| compound | space group | method | result |
|---|---|---|---|
| ZnLiCl3 | Cmc2_1 | r2SCAN+rVV10 shifted to the HSE06 gap | refractive index n along [100] at λ = 589 nm 1.75; RI at 589 nm (along b) 1.74; refractive index nc at 589 nm 1.77 |
| ScNbSi2O8 | I-4m2 | r2SCAN shifted to the HSE06 gap | ordinary refractive index at 589 nm 2.02; refractive index nc at 589 nm 2.09 |